rev-vdW-DF2 gives bond cleavage in MoNF2* yielding MoNF* and F* on the Mo/N-terminated (001) facet of β-phase Mo2N (remark: this method puts whole depositions too far uphill) a reaction energy for separately adsorbed reactants and products of 0.00 eV.
r2SCAN+rVV10 predicts that an unsupported (011) nanosheet comprising 8 cationic layers of orthorhombic Pca21-Hf0.5Zr0.5O2 (polar axis c, Hf and Zr in alternate planes, with 1 × (OH⁻ added on the positive face and H⁺ added on the negative face) per 37 Å² cell) (remark: not checked against measurements) has a polar displacement in the middle of the film as a fraction of the bulk value, along the bulk displacement direction of 106 %, a magnitude of the in-plane cation–anion polar displacement at the film center of 0.214 Å and a relative cation–anion displacement at the centre of the film (positive for cations shifted towards the positive surface) of 0.218 Å.
DD-PBE0 gives a substitutional chlorine impurity (Cl_O) in an amorphous oxide of Ga and Zn in the atomic ratio 1:5 (at an O site originally bonded to Zn at 1.96 Å, Zn at 2.00 Å, Zn at 2.02 Å, Zn at 2.03 Å, Fermi level at the conduction band minimum, against ½Cl2 and ½O2) (remark: a learned potential made the glass; not checked against measurements; one site in one model; the ion has left its site, so it's more like an interstitial near a neutral vacancy) a formation energy in charge state -1 of 2.94 eV.
r2SCAN predicts that an O atom (bonded to 2 In and 1 Zn; to 3 In and 1 Zn without the defect; 3.77 Å from the defect) at an O vacancy (charge 0; the missing O was bonded to 2 In and 1 Ga; nearest metals In at 1.9 Å, In at 2.0 Å, Ga at 2.9 Å, Zn at 3.9 Å and Zn at 4.0 Å) in amorphous InGaZnO4 of low density (5.53 g/cm³) (remark: such values missed their lab check; a learned potential made the glass) has a nuclear quadrupole coupling constant C_Q of ¹⁷O of 5.75 MHz and an EFG asymmetry parameter η of 0.15.
RPBE//r2SCAN+rVV10 gives the removal of one surface atom as SiH4(g) on (010) surface of NiSi (indexed in Pnma with b as the shortest axis), initially clean, following adsorption of 14.2 hydrogen atoms per nm² (1.13 nm² cell) (remark: not checked against measurements; a rebuilt layer, which a real surface needn't reach; an upper bound; the starting surface has a lower form) a ΔE_removal at the most favorable site found, with any ligands drawn from the surface of 1.51 eV.
ωB97M-V//PBE0-D3(BJ) gives the gas-phase reaction MoCp2H2 + NH3 → MoCpH2(NH2) + CpH (remark: not checked against measurements; the barrier from the reactants' complex may be much higher) a ΔH‡ (298 K), one step, relative to separated reactants of 223.3 kJ/mol, a Δ‡G (one step, 298 K, 1 bar, from separated reactants) of 268 kJ/mol, a Δ‡G (one step, 500 K, 1 bar, from separated reactants) of 299 kJ/mol and a Δ‡G (one step, 700 K, 1 bar, from separated reactants) of 329 kJ/mol.
r2SCAN on r2SCAN+rVV10 geometries predicts that the reaction Si-CH3 + HF → Si-F + CH4 of one molecule with one Si-CH3 bond in hydrogenated amorphous silicon carbide (SiC:H) with 42% H (modelled as Si40C44H60) (at one 1.85 Å bond picked for a low transition state, with the attacked Si bonded to 4 C, and the leaving C to 3 H and 1 Si at angles of 105°, 111° and 116° to the bond) (remark: the same calculation in r2SCAN+rVV10 missed its lab check on reaction energies; the glass is a bond-switching model) has a final-state energy relative to the free reactant molecule and pristine glass (by-product in the gas phase, negative if exoergic) of -1.99 eV.
B2GP-PLYP-D3(BJ)//ωB97X-D3(BJ) gives dissociative electron capture by gaseous TaCl5(AsH3) to give TaCl4(AsH3) + Cl⁻ (remark: not checked against measurements) a 0 K thermochemical threshold energy of 0.27 eV.
r2SCAN predicts that iron in an interstitial position in GaN (remark: a lower state may be missing) has a μ_Fe in the PAW sphere at defect charge state q = +1 of 2.67 μB and a μ_Fe in the PAW sphere at defect charge state q = 0 of 1.87 μB.
transition-state theory on optB88-vdW//r2SCAN+rVV10 predicts that the reaction Mo(CO)6 → Mo(CO)5* + CO at a full inhibitor layer of 2,2,6,6-tetramethyl-3,5-heptanedione (enol) (bound by Hthd + NH2* → C11H19O2* + NH3; 1.7 per nm²) on amorphous Si3N4 with 4.3×10¹⁴ cm⁻² NH2 and 4.3×10¹⁴ cm⁻² NH (1.16 nm² cell, gas at 10 Pa) (remark: not checked against measurements; from a constrained structure, not a true saddle; its edge-sharing tetrahedra may be unusually reactive; one patch of a glass that a learned potential made; the slab has a lower form; with estimated vibrations) has a log10 k_fwd (k_fwd in s⁻¹, adsorbed reactant) at 250 °C of -41.9.
B2GP-PLYP-D3(BJ)//ωB97X-D3(BJ) predicts that the gas-phase dissociative electron attachment e⁻ + Rh(allyl)(CO)2 → Rh(CO)2 + allyl⁻ (remark: not checked against measurements) has a 0 K thermochemical threshold energy of 3.04 eV.
RPBE//rev-vdW-DF2 gives H2 adsorbed on (111)-oriented rhodium after prior adsorption of 2.5 C₅H₅ groups per nm² (1.57 nm² cell) (remark: the same calculation in rev-vdW-DF2 missed its lab check on clean surfaces; an adsorbed state may be short-lived) an adsorption energy, with more negative values meaning stronger binding of 0.12 eV.